Computed values

formula; space group; case; functional; remark; highest Γ-point phonon frequency [cm⁻¹]
VTi2Si3; Amm2; +1.6% biaxial strain in the (100) plane; HSE06; without LO-TO splitting; 418
Ta4TiHf; F-43m; -; PET-OMat-S (machine-learned potential); without LO-TO splitting; 242
PtPdW; Cmcm; +2.4% biaxial strain in the (100) plane; EAM (force field); without LO-TO splitting; 152
ZrNbC2; R3m; -; PET-OMat-S (machine-learned potential); without LO-TO splitting; 653
Al3Sc5N8; Immm; -; r2SCAN; without LO-TO splitting; 716
lithium gallium sulfide; P-4m2; on the lattice of LiInS2; PBEsol; without LO-TO splitting; 321
AlZr2C; P6_3/mmc; on the lattice of Nb2AlC; PBEsol; without LO-TO splitting; 672
Bi2NbTa; Pmm2; +2% biaxial strain in the (010) plane; PET-MAD-S 1.6 (machine-learned potential); without LO-TO splitting; 221
Al2Ag3Cu3; P-62m; -; EAM (force field); without LO-TO splitting; 274
Bi2Mg4O; I4/mmm; -; LDA; without LO-TO splitting; 354
RhMnCaP2; I-4m2; +1% uniaxial strain along [100], other dimensions held; PBEsol; without LO-TO splitting; 393
CuGe4SSe4; R3m; -; PBEsol; without LO-TO splitting; 320
Ga3NPSb; P3m1; at 4 GPa; PBEsol; without LO-TO splitting; 571
InScMg2; P4/mmm; -; r2SCAN; without LO-TO splitting; 266
CoTa4Si; I422; -0.8% uniaxial strain along [110]; HSE06; without LO-TO splitting; 443
TaNb2Cr2Mo; Cmmm; +1.2% biaxial strain in the (010) plane; HSE06; without LO-TO splitting; 261
SnTi2Zr2Sb; I4mm; -; PET-OMAD-S (machine-learned potential); without LO-TO splitting; 283
tetragonal Ag2CdI4; I-42m; -; r2SCAN; without LO-TO splitting; 141
In4CsBr5; I4/m; -; r2SCAN; without LO-TO splitting; 123
Ga5As4Sb; R3m; at 6 GPa; PET-OMAD-S (machine-learned potential); without LO-TO splitting; 286
Ni2PtCu3; P3m1; -; r2SCAN; without LO-TO splitting; 283
SnKAs; R3m; -; MACE-MPA-0 (machine-learned potential); without LO-TO splitting; 181
PtZrHfSe6; P3m1; -1% biaxial strain in the (0001) plane; r²SCAN+rVV10; without LO-TO splitting; 273
Zn4OTe3; P-43m; +3% biaxial strain in the (001) plane, other dimensions held; r2SCAN; without LO-TO splitting; 299
CoZr2Si2; Immm; -; r2SCAN; without LO-TO splitting; 416
Al3InSb2P2; P3m1; +1% uniaxial strain along [1-100]; PET-MAD-S 1.6 (machine-learned potential); without LO-TO splitting; 426
Mo3HfC2N2; P-3m1; -; PBEsol; without LO-TO splitting; 728
Ti4ZnInN2; P-6m2; -3% uniaxial strain along [1-100], other dimensions held; PET-MAD-S 1.6 (machine-learned potential); without LO-TO splitting; 619
RuAu3; Pm-3m; -; PBEsol; without LO-TO splitting; 174
Mn2ScSi2; I4/mmm; -; r2SCAN; "doubtful; without LO-TO splitting"; 432
Ba3Al2Zn; P4/mmm; -; PBEsol; without LO-TO splitting; 173
Y4GeO8; C2/m; -; MACE-MPA-0 (machine-learned potential); without LO-TO splitting; 718